Task: estimate the r²SCAN result for Zn at the (11-22)[1-100] symmetric tilt grain boundary of hcp Ru (substitutional at the most open Ru site, one solute per 0.95 nm²) (remark: this method missed its lab check).
Answer: energy of the segregated solute minus that of the solute on a substitutional site in bulk Ru -0.36 eV

Task: estimate the r2SCAN+rVV10 result for Cu at the coincidence interface of Ru(0001) with two sheets of graphene (one solute atom per 0.82 nm², matched at 13:16 surface cells, rotated by 13.9°, graphene strained by -1% and -1%) (remark: not checked against measurements; an idealized interface, with no sites tried inside the graphene).
Answer: solute binding energy at the most stable site relative to a substitutional site in bulk Ru, negative if bound -1.01 eV

Q: What does r²SCAN give for Al at the coincidence interface of Ru(0001) with Ti-terminated TiN(111) (one solute atom per 1.01 nm², matched at 16:13 surface cells, rotated by 13.9°, TiN strained by 0.3% and 0.3%) (remark: not checked against measurements; an idealized interface, with no sites tried inside the TiN)?
A: The solute binding energy at the most stable site relative to a substitutional site in bulk Ru, negative if bound is -0.28 eV.

Task: estimate the RPBE result for interfacial Ti at coincident Ru(0001)/w-AlN(000-1) (N-terminated) (one solute atom per 0.76 nm², with AlN strained 0.5% and 0.5% to fit a 4:3 surface-cell match at 30° rotation) (remark: not checked against measurements; an idealized interface, with no sites tried inside the AlN).
Answer: solute binding energy at the most stable site relative to a substitutional site in bulk Ru, negative if bound -1.60 eV

Q: What does r²SCAN give for the Ru(0001)/β-Si3N4(0001) CSL heterointerface containing S (preferred interstitial site, one solute in every 1.58 nm², 25:3 surface cells coincident, 30° twist, Si3N4 lattice strained by 2.6% and 2.6%) (remark: not checked against measurements; an idealized interface, with no sites tried inside the Si3N4)?
A: The energy of the segregated solute minus that of the solute on a substitutional site in bulk Ru is -1.57 eV.

Q: What does RPBE give for Ti at the coincidence interface of Ru(0001) with Ti(0001) (one solute per 1.01 nm² of interface, lattice-matched at 16:13 surface cells with a 13.9° twist, mismatch strain of 2.2% and 2.2% taken up by Ti) (remark: not checked against measurements; an idealized interface, with no sites tried inside the Ti)?
A: The solute binding energy at the most stable site relative to a substitutional site in bulk Ru, negative if bound is -0.24 eV.

Task: estimate the r²SCAN result for W at the coincidence interface of Ru(0001) with Al-terminated α-Al2O3(0001) (substitutional solute on the Ru sublattice at 1.0 Å from the interfacial plane, 0.76 nm² per solute, 3:1 supercell matching, rotation 30°, in-plane strain in Al2O3 of -1.6% and -1.6%) (remark: not checked against measurements; an idealized interface, with no sites tried inside the Al2O3; the cell's two interfaces act on each other across the thin layer).
Answer: energy of the segregated solute minus that of the solute on a substitutional site in bulk Ru 0.05 eV

Q: What does GGA-PBEsol give for W at the coincidence boundary between Ru (0001) and 3C-SiC (111) terminated by Si (one solute atom per 0.76 nm², with SiC strained 1.4% and 1.4% to fit a 4:3 surface-cell match at 30° rotation) (remark: not checked against measurements; an idealized interface, with no sites tried inside the SiC)?
A: The solute binding energy at the most stable site relative to a substitutional site in bulk Ru, negative if bound is -0.38 eV.

Q: What does r²SCAN give for phosphorus at the coincidence-lattice interface between Ru(0001) and the Ta-terminated (0001) face of WC-type TaN (on the highest-compression Ru site, 1 solute per 1.01 nm², 16:13 surface-cell ratio, 13.9° in-plane rotation, TaN under 2.2% and 2.2% strain) (remark: not checked against measurements; an idealized interface, with no sites tried inside the TaN)?
A: The energy of the segregated solute minus that of the solute on a substitutional site in bulk Ru is -0.31 eV.